Q: What does HSE06 give for a (100) film of BaNiO2 (about 14 Å thick, with Se for the outermost O) (remark: doubtful)?
A: The theoretical smallest direct gap is 0.543 eV.

Q: What does WC give for CoCuAl2 (Cmme)?
A: The density of states within about 0.4 eV of the Fermi level is 0.166 states/eV per atom.

Q: What does r2SCAN give for a neutral vacancy on the iron sublattice (VFe) (site 3 of 3) in Fe12Zr (Immm, No. 71) (supercell size: 26 atoms)?
A: The density of states within about 0.4 eV of the Fermi level is 0.648 states/eV per atom, the spin polarisation near the Fermi level is -47.81 %, the net spin moment of the cell is 57.74 μB and the largest spin moment on one atom is 2.898 μB.

Q: What does OFR2 give for SnAlCuSc (Pmmm, No. 47)?
A: The density of states within about 0.4 eV of the Fermi level is 0.362 states/eV per atom.

Q: What does r2SCAN give for the (110) surface of SnHgCa2 (Fm-3m, No. 225) (10.7 Å thick layer)?
A: The mean distance to the nearest neighbour is 3.246 Å, the distance between the film's outermost nuclei is 8.135 Å and the shortest distance between two atoms is 3.200 Å.

Task: estimate the PBEsol+D3(BJ) result for the (110) surface of antifluorite Mg2C (11.5 Å thick layer) (remark: doubtful: it includes the strain energy of another functional's geometry).
Answer: surface energy 1.89 J/m²

Measurements on HgCu2GeS4 (high-temperature orthorhombic, Pmn21) find a band gap of 1.6 eV.
Q: What does r2SCAN give for stannite-type HgCu2GeS4?
A: The theoretical band gap is 0.32 eV.

Task: estimate the HISS result for UCsO3Br (P2_1/m, No. 11).
Answer: theoretical band gap 4.43 eV

Task: estimate the mBEEF result for the (110) surface of Ag3TeSe4 (Pmn2_1, No. 31) (11.0 Å thick layer).
Answer: electron affinity 5.30 eV

Task: estimate the PBEsol result for the (100) surface of Ni4ZnO5 (C2/m) (8.5 Å film) (remark: not the ground state; doubtful).
Answer: spin polarisation near the Fermi level -16.21 % and largest spin moment on one atom 1.018 μB

Q: What does SOGGA give for magnesium substituting for silver (MgAg) in Ag2Au10La (P-1, No. 2) (1 of 4 replaced)?
A: The density of states within about 0.4 eV of the Fermi level is 0.317 states/eV per atom.

Task: estimate the PBEsol result for the (11-20) surface of AlCrZrC (P-6m2, No. 187) (7.7 Å thick layer).
Answer: theoretical band gap 0.00 eV

Q: What does PBEsol give for the (001) surface of RbFeS2 (C2/c) (9.5 Å film)?
A: The mean distance to the nearest neighbour is 2.402 Å, the distance between the film's outermost nuclei is 9.285 Å and the shortest distance between two atoms is 2.054 Å.

Q: What does SCAN give for HgGa2Te2Se2 (P1) (remark: doubtful: it includes the strain energy of another functional's geometry)?
A: The formation energy is -0.43 eV per atom.

Q: What does r²SCAN+rVV10 give for Al5Cu4Rh (P4/m, No. 83)?
A: The formation energy is -0.42 eV per atom.

Q: What does PBEsol give for a neutral vacancy on the hafnium sublattice (VHf) in Ta3HfC4 (Cmmm, No. 65) (supercell size: 32 atoms)?
A: The density of states within about 0.4 eV of the Fermi level is 0.258 states/eV per atom.

Q: What does PBEsol give for antimony substituting for silicon (SbSi) in modified spinel Mg2SiO4 (1 of 4 replaced)?
A: The net spin moment of the cell is 0.969 μB and the largest spin moment on one atom is 0.198 μB.

Task: estimate the r²SCAN+rVV10 result for silver substituting for nickel (AgNi) in gamma-Ni2SiO4 (1 of 8 replaced) (remark: doubtful: it includes the strain energy of another functional's geometry).
Answer: substitution energy 3.55 eV

Task: estimate the LDA result for a neutral vacancy on the fluorine sublattice (VF) in TcCs2F6 (P-3m1, No. 164) (supercell size: 27 atoms).
Answer: density of states within about 0.4 eV of the Fermi level 0.973 states/eV per atom

Q: What does HSE03 give for a neutral Ni vacancy in ScNi4Cu (F-43m) (24-atom cell)?
A: The spin polarisation near the Fermi level is -26.97 %, the net spin moment of the cell is 6.568 μB and the largest spin moment on one atom is 0.755 μB.

Task: estimate the r2SCAN result for a neutral molybdenum-on-titanium antisite defect (MoTi) (site 2 of 2) in Al5MoTi2 (P4/mmm, No. 123) (supercell size: 32 atoms).
Answer: density of states within about 0.4 eV of the Fermi level 0.569 states/eV per atom

Task: estimate the r2SCAN result for ZnCo2ScGe2 (P-3m1, No. 164).
Answer: density of states within about 0.4 eV of the Fermi level 0.619 states/eV per atom

Q: What does HISS give for a neutral sulfur-on-selenium antisite defect (SSe) (site 2 of 2) in ordered HgS0.75Se0.25 (P3m1, No. 156) (supercell size: 48 atoms)?
A: The theoretical widest gap near the Fermi level is 0.461 eV and the theoretical gap between filled and empty levels is 0.461 eV.

Q: What does HSE06 give for the (110) surface of NaKRbSb (F-43m, No. 216) (14.4 Å thick layer)?
A: The theoretical smallest direct gap is 0.820 eV.